{"compound": "SiO2 on Si(111) (model 2)", "system": "model's 125 Si atoms bonded to four Si in the Si in a stack", "method": "PBEsol on HSE06 geometries", "remark": "atoms' shifts narrowly missed their lab check; one small model of the interface; the frozen core made Si's shifts 12% too large in test molecules", "mean initial-state Si 2p BE shift vs. the mean line inside the Si [eV]": -0.05, "min ΔE_B(Si 2p, initial state) relative to the Si interior mean [eV]": -0.62, "max. initial-state Si 2p BE shift (vs. mean BE in the Si interior) [eV]": 0.19}
{"compound": "SiO2/strained-Si0.75Ge0.25(001) (in-plane lattice constant of Si)", "system": "model's 26 Si atoms bonded to four O in the amorphous SiO2 in a stack", "method": "PBEsol on HSE06 geometries", "remark": "atoms' shifts narrowly missed their lab check; one small model of the interface; the alloy is an ordered stand-in; the frozen core made Si's shifts 12% too large in test molecules; includes this model's interface dipole", "mean initial-state ΔBE(Si 2p) relative to the Si0.75Ge0.25 interior average [eV]": 1.52, "lowest initial-state shift ΔE_B of the Si 2p level relative to its mean in the interior of the Si0.75Ge0.25 [eV]": 1.05, "highest initial-state Si 2p binding-energy shift ΔE_B, measured from the mean peak position inside the Si0.75Ge0.25 [eV]": 1.86}
{"compound": "HfO2/SiO2 bilayer on (001) silicon", "system": "model's 2 Si atoms bonded to three Si and one O in the Si in a stack", "method": "PBEsol on HSE06 geometries", "remark": "atoms' shifts narrowly missed their lab check; one small model of the interface; the frozen core made Si's shifts 12% too large in test molecules", "mean initial-state Si 2p BE shift vs. the mean line inside the Si [eV]": 0.64, "min ΔE_B(Si 2p, initial state) relative to the Si interior mean [eV]": 0.54, "max. initial-state Si 2p BE shift (vs. mean BE in the Si interior) [eV]": 0.73}
{"compound": "atomistic model 3 of SiO2 on the basal planes of 4H-SiC", "system": "model's 23 Si atoms bonded to four O in the amorphous SiO2 in a stack", "method": "PBEsol on HSE06 geometries", "remark": "atoms' shifts narrowly missed their lab check; one small model of the interface; the frozen core made Si's shifts 12% too large in test molecules; includes this model's interface dipole", "mean initial-state Si 2p binding-energy shift (relative to the mean line inside the 4H-SiC) [eV]": 1.03, "lowest initial-state Si 2p binding-energy shift (relative to the mean line inside the 4H-SiC) [eV]": 0.76, "highest initial-state Si 2p binding-energy shift (relative to the mean line inside the 4H-SiC) [eV]": 1.29}